Computed values

At the DFT (r2SCAN) level, HfCrSb4 in Cm shows a field gradient Vzz (Hf) of 4.84 ×10²¹ V/m², a field gradient's asymmetry (Hf) of 0.72, a quadrupole coupling size (Hf) of 394 MHz, a highest NQR line (Hf) of 79.8 MHz, a field gradient Vzz (Cr) of -1.38 ×10²¹ V/m² and a field gradient's asymmetry (Cr) of 0.31.

According to r²SCAN+rVV10, Rb<sub>5</sub>CuP<sub>2</sub> in P6<sub>3</sub>/mmc has a field gradient Vzz (Cu) of -10.3 ×10²¹ V/m², a field gradient's asymmetry (Cu) of 0.00, a quadrupole coupling size (Cu) of 54.8 MHz, a highest NQR line (Cu) of 27.4 MHz, a field gradient Vzz (P) of -0.37 ×10²¹ V/m² and a field gradient's asymmetry (P) of 0.00.

According to DFT (r2SCAN), ZrWMo14 in Cmmm has a field gradient Vzz (W) of -5.25 ×10²¹ V/m² and a field gradient's asymmetry (W) of 0.02.

At the DFT (r2SCAN) level, KCuCrSe<sub>3</sub> in P2<sub>1</sub>/m shows a field gradient Vzz (K) of -1.25 ×10²¹ V/m², a field gradient's asymmetry (K) of 0.55, a quadrupole coupling size (K) of 1.83 MHz, a highest NQR line (K) of 0.959 MHz, a field gradient Vzz (Cu) of 3.65 ×10²¹ V/m² and a field gradient's asymmetry (Cu) of 0.74.

According to DFT (r2SCAN), Sc<sub>5</sub>Ni<sub>4</sub>Al in P4/mmm has a field gradient Vzz (Al) of -0.97 ×10²¹ V/m², a field gradient's asymmetry (Al) of 0.00, a quadrupole coupling size (Al) of 3.44 MHz and a highest NQR line (Al) of 1.03 MHz.

According to DFT (r2SCAN), Mg<sub>3</sub>Pd<sub>3</sub>AgZn<sub>2</sub> in P-62m has a field gradient Vzz (Mg) of -0.91 ×10²¹ V/m², a field gradient's asymmetry (Mg) of 0.80, a quadrupole coupling size (Mg) of 4.39 MHz, a highest NQR line (Mg) of 1.20 MHz, a field gradient Vzz (Pd) of -6.12 ×10²¹ V/m² and a field gradient's asymmetry (Pd) of 0.39.

According to r²SCAN+U, Tutton salt K<sub>2</sub>Co(SeO<sub>4</sub>)<sub>2</sub>·6H<sub>2</sub>O has a field gradient Vzz (K) of 0.62 ×10²¹ V/m², a field gradient's asymmetry (K) of 0.78, a quadrupole coupling size (K) of 0.910 MHz, a highest NQR line (K) of 0.499 MHz, a field gradient Vzz (Co) of 10.2 ×10²¹ V/m² and a field gradient's asymmetry (Co) of 0.75.

According to r²SCAN+U, LiCuInF6 in P42nm has a field gradient Vzz (Li) of -0.10 ×10²¹ V/m², a field gradient's asymmetry (Li) of 0.06, a quadrupole coupling size (Li) of 0.097 MHz, a highest NQR line (Li) of 0.048 MHz, a field gradient Vzz (Cu) of 30.9 ×10²¹ V/m² and a field gradient's asymmetry (Cu) of 0.20.